Q: What does LAK on r2SCAN geometries give for an O atom (bonded to 1 In and 2 Ga; 3.91 Å from the defect) at an O vacancy holding two H (charge +2; as one H on metal and a hydroxyl; the missing O was bonded to 3 Zn; nearest metals Zn at 1.8 Å, Zn at 2.2 Å, Zn at 2.5 Å, Zn at 3.2 Å and In at 3.7 Å) in amorphous InGaZnO₄ cooled from the melt at 270 K/ps (remark: such values missed their lab check; a learned potential made the glass)?
A: The ¹⁷O quadrupole coupling C_Q (eQV_zz/h) is 4.40 MHz.

Task: estimate the LAK on r2SCAN geometries result for an O atom (bonded to 4 Zn; 2.72 Å from the defect) at interstitial H (charge -1; as H on metal; nearest metals Zn at 1.6 Å, Zn at 1.7 Å, Zn at 2.7 Å, Zn at 3.0 Å and Zn at 3.0 Å) in amorphous In-Ga-Zn-O (In:Ga:Zn = 1:3:6) (remark: such values missed their lab check; a learned potential made the glass; usually not the lowest form at this charge).
Answer: ¹⁷O quadrupole coupling C_Q (eQV_zz/h) 1.80 MHz

Q: What does HSE06 on r2SCAN geometries give for an O atom (bonded to 2 Ga and 1 Zn; to 2 Ga and 2 Zn without the defect; 3.55 Å from the defect) at an O vacancy holding one H (charge -1; as H on metal; the missing O was bonded to 1 In, 2 Ga and 1 Zn; nearest metals Ga at 1.6 Å, In at 1.8 Å, Ga at 2.1 Å, Zn at 2.6 Å and Zn at 3.6 Å) in amorphous In-Ga-Zn-O (In:Ga:Zn = 1:2:1) (remark: such values missed their lab check; a learned potential made the glass; metals trap two of the electrons, and in HSE06 such forms are almost never as stable as charge +1)?
A: The ¹⁷O quadrupole coupling C_Q (eQV_zz/h) is 3.69 MHz.

Task: estimate the HSE06 on r2SCAN geometries result for an O atom (bonded to 1 Ga and 3 Zn; to 2 In and 2 Zn without the defect; 3.76 Å from the defect) at interstitial H (charge -1; as a hydroxyl; nearest metals In at 2.5 Å, In at 2.6 Å, In at 2.8 Å, Zn at 2.8 Å and Ga at 3.0 Å) in amorphous In-Ga-Zn-O (In:Ga:Zn = 1:1:2) (remark: such values missed their lab check; a learned potential made the glass; metals trap two of the electrons, and in HSE06 such forms are almost never as stable as charge +1; includes a lasting rearrangement of the glass).
Answer: ¹⁷O quadrupole coupling C_Q (eQV_zz/h) -2.70 MHz

Q: What does LAK on r2SCAN geometries give for an O atom (bonded to 2 Ga and 1 Zn at 1.85 to 2.01 Å) in amorphous In-Ga-Zn-O (In:Ga:Zn = 10:1:1) (melt-quench model no. 2, without defects) (remark: such values missed their lab check; a learned potential made the glass)?
A: The ¹⁷O quadrupole coupling C_Q (eQV_zz/h) is 3.95 MHz.

Task: estimate the HSE06 on r2SCAN geometries result for an O atom (bonded to 1 In and 3 Zn at 1.94 to 2.12 Å) in amorphous In-Ga-Zn-O (In:Ga:Zn = 2:1:3) (melt-quench model no. 1, without defects) (remark: such values missed their lab check; a learned potential made the glass).
Answer: ¹⁷O quadrupole coupling C_Q (eQV_zz/h) 3.86 MHz

Q: What does HSE06 on r2SCAN geometries give for an O atom (bonded to 1 In and 2 Ga; 3.59 Å from the defect) at an O vacancy holding two H (charge 0; as two H on metals; the missing O was bonded to 1 In, 1 Ga and 1 Zn; nearest metals Zn at 1.5 Å, Ga at 2.0 Å, In at 2.2 Å, Ga at 2.8 Å and Zn at 3.7 Å) in amorphous In-Ga-Zn oxide (In:Ga:Zn = 2:1:1) (remark: such values missed their lab check; a learned potential made the glass)?
A: The ¹⁷O quadrupole coupling C_Q (eQV_zz/h) is 5.69 MHz.

Q: What does r²SCAN give for an O atom (bonded to 3 In and 1 Ga; 2.51 Å from the defect) at interstitial H (charge -1; as H on metal; nearest metals In at 1.8 Å, In at 2.1 Å, Zn at 2.2 Å, Zn at 2.8 Å and Ga at 3.0 Å) in amorphous In-Ga-Zn-O (In:Ga:Zn = 4:1:1) (remark: such values missed their lab check; a learned potential made the glass; the structure isn't a minimum in HSE06; usually not the lowest form at this charge)?
A: The ¹⁷O quadrupole coupling C_Q (eQV_zz/h) is 2.47 MHz and the asymmetry parameter η of the electric field gradient tensor is 0.37.

Q: What does r²SCAN give for an O atom (bonded to 1 In and 2 Ga; 3.00 Å from the defect) at an O vacancy holding two H (charge 0; as two H on metals; the missing O was bonded to 1 In and 2 Ga; nearest metals Ga at 1.9 Å, Ga at 2.0 Å, In at 2.3 Å, In at 3.2 Å and Ga at 3.2 Å) in a-InGaO (In:Ga = 3:1) (remark: such values missed their lab check; a learned potential made the glass)?
A: The ¹⁷O quadrupole coupling C_Q (eQV_zz/h) is 4.41 MHz and the asymmetry parameter η of the electric field gradient tensor is 0.85.

Task: estimate the HSE06 on r2SCAN geometries result for an O atom (bonded to 1 In and 3 Zn; 2.61 Å from the defect) at interstitial H (charge -1; as H on metal; nearest metals Zn at 1.6 Å, In at 2.1 Å, Zn at 2.6 Å, Zn at 3.2 Å and Zn at 3.2 Å) in a-InZnO (In:Zn = 1:5) (remark: such values missed their lab check; a learned potential made the glass; usually not the lowest form at this charge).
Answer: ¹⁷O quadrupole coupling C_Q (eQV_zz/h) -1.76 MHz

Task: estimate the HSE06 on r2SCAN geometries result for an O atom (bonded to 1 In and 3 Zn; 1.67 Å from the defect) at interstitial H (charge +1; as a hydroxyl; nearest metals Zn at 2.5 Å, Zn at 2.5 Å, Zn at 2.5 Å, In at 2.6 Å and In at 2.7 Å) in amorphous In-Ga-Zn oxide (In:Ga:Zn = 2:1:2) (remark: such values missed their lab check; a learned potential made the glass; the structure isn't a minimum in HSE06).
Answer: ¹⁷O quadrupole coupling C_Q (eQV_zz/h) -2.31 MHz

Q: What does HSE06 on r2SCAN geometries give for an O atom (bonded to 3 Zn; 2.76 Å from the defect) at an O vacancy holding two H (charge 0; as two H on metals; the missing O was bonded to 1 Ga and 3 Zn; nearest metals Zn at 1.6 Å, Ga at 1.9 Å, Zn at 1.9 Å, Zn at 3.0 Å and Zn at 3.2 Å) in a-GaZnO (Ga:Zn = 1:2) (remark: such values missed their lab check; a learned potential made the glass)?
A: The ¹⁷O quadrupole coupling C_Q (eQV_zz/h) is 5.00 MHz.